monoclinic Sr$_{5}$La$_{6}$Nb$_{4}$O$_{24}$ (C2/c) | r2SCAN | ΔH$_{f}$ -3.40 eV per atom
Ca3Ag3Zn2 (Cmcm) | r2SCAN | bulk modulus 49 GPa
tetragonal Sr$_{2}$Ag$_{7}$In (P$\bar{4}$m2) | r2SCAN | modulus of rigidity 11.6 GPa | Young's modulus E 32.5 GPa | negative ratio of transverse to axial strain 0.40 | density ρ 7.33 g/cc | bulk modulus under hydrostatic loading 53.8 GPa | universal anisotropy index (5G_V/G$_{R}$ + K$_{V}$/K$_{R}$ − 6) 1.2
trigonal EuGeRuO$_{6}$ (P312) | r2SCAN | hole effective mass in the ab plane 17 m_0 | effective mass of holes in the c direction 10 m_0
KCrOsO6 (P312) | r2SCAN | ΔH$_{f}$ -1.59 eV per atom
beta-titanium trichloride | r2SCAN+U+rVV10 | total magnetic moment per atom 0.00 μB/atom
orthorhombic LaRuGa$_{4}$ (Pmma) | r2SCAN | EFG V$_{zz}$ (La) 6.47 ×10²¹ V/m² | asymmetry parameter η of the La EFG tensor 0.76 | abs(C$_{Q}$) for La 32.2 MHz | La NQR frequency ν$_{NQR}$ (highest line) 6.48 MHz | EFG V$_{zz}$ (Ru) 0.92 ×10²¹ V/m² | asymmetry parameter η of the Ru EFG tensor 0.86
V6PtAu (Pm-3) | r2SCAN | elastic constant C$_{11}$ 372 GPa | elastic constant C$_{12}$ 88.2 GPa | elastic constant C$_{44}$ 79.9 GPa
Hf3GeC (Cmcm) | r2SCAN | ε$_{2}$^inter(0.5 eV) 38 | ε$_{2}$^inter(0.75 eV) 22 | ε$_{2}$^inter(1 eV) 14 | ε$_{2}$^inter(1.25 eV) 16 | ε$_{2}$^inter(1.5 eV) 17 | ε$_{2}$^inter(2 eV) 13
Pt2SnSe3 (P-3m1) | r2SCAN | Se 4p PDOS per atom integrated over occupied states 4.3 | normalized first moment of the occupied Se 4p projected density of states about E$_{F}$ -4.37 eV
hexagonal MgHf$_{4}$GaC$_{2}$ (P$\bar{6}$m2) | r2SCAN | Hf 5d PDOS per atom integrated over occupied states 2.9 | normalized first moment of the occupied Hf 5d projected density of states about E$_{F}$ -2.51 eV | Ga 4s PDOS per atom integrated over occupied states 1.2 | normalized first moment of the occupied Ga 4s projected density of states about E$_{F}$ -5.86 eV | Ga 4p PDOS per atom integrated over occupied states 2.2 | normalized first moment of the occupied Ga 4p projected density of states about E$_{F}$ -2.17 eV
triclinic K$_{2}$Ca$_{4}$Si$_{8}$O$_{21}$ (P$\bar{1}$) | r2SCAN | effective mass m$_{n}$* for electrons 19° away from [011] 0.48 m_0 | effective mass m$_{n}$* for electrons 24° away from [110] 0.50 m_0 | effective mass m$_{n}$* for electrons 15° away from [1$\bar{1}$1] 0.53 m_0
orthorhombic CoRuP (Pnma) | r2SCAN | ΔH$_{f}$ -0.49 eV per atom
Ca(OH)F (Pmn21) | r2SCAN | E(VB) − E(VB−1) 0.06 eV
Cs3TaF8 (P63mc) | r2SCAN shifted to the HSE06 gap | energy at which direct absorption first reaches 1 per micrometre 6.35 eV | theoretical blueshift of the absorption onset from the bandgap 0.15 eV | energy at which direct absorption first reaches 10 per micrometre 8.61 eV | 589 nm absorption coefficient due to k-conserving transitions 0.00 per μm | ideal solar cell efficiency η (thickness L = 0.5 μm, direct absorption) 0.0 %
EuInI3 (Cmcm) | r2SCAN+rVV10 | electron DOS effective mass 0.33 m_0 | conduction band effective density of states N$_{c}$ at 300 K 4.9e+18 cm^-3 | energy of the next same-spin conduction band above the lowest conduction band 0.26 eV | energy separation to the opposite-spin conduction band minimum 0.25 eV | effective mass (holes) 33 m_0 | effective hole mass for density of states calculations 22 m_0
monoclinic Ag$_{3}$PuI$_{2}$Cl$_{6}$ (C2/m) | r2SCAN+U | nearest-neighbour Pu–Cl distance 2.62 Å | nearest-neighbour Ag–Cl distance 2.77 Å | nearest-neighbour Ag–I distance 2.79 Å
rock-salt lanthanum arsenide | r2SCAN+rVV10 | average net Bader charge per La atom 1.68 e | average net Bader charge per As atom -1.68 e
hexagonal CsYO$_{2}$ (P6$_{3}$/mmc) | r2SCAN | Cs 5p PDOS per atom integrated over occupied states 5.9 | centroid of the occupied Cs 5p PDOS (E$_{VBM}$ = 0) -7.89 eV | Y 4d PDOS per atom integrated over occupied states 1.2 | centroid of the occupied Y 4d PDOS (E$_{VBM}$ = 0) -1.61 eV | O 2p PDOS per atom integrated over occupied states 5.1 | centroid of the occupied O 2p PDOS (E$_{VBM}$ = 0) -1.12 eV
orthorhombic Mg$_{3}$Rh$_{5}$ (Cmmm) | r2SCAN | average volume per atom 14.5 Å³/atom
monoclinic AgPd$_{2}$F$_{5}$ (C2/m) | HSE06 | theoretical E$_{g}$ 2.36 eV
Cr6C3N (C2/m) | r2SCAN | resistivity–mean free path product along the worst axis 30.1 ×10⁻¹⁶ Ω m²
monoclinic BaGd$_{2}$Cl$_{8}$ (C2/m) | r2SCAN+rVV10 shifted to the HSE06 gap | RI at 589 nm (40° from the c axis) 1.86 | refractive index for 589 nm light polarised at an angle of 28° to the a-axis 1.89 | refractive index along the b axis at 589 nm 1.90
Li2CrTc3O8 (R3m) | HSE06 | theoretical smallest direct gap 0.95 eV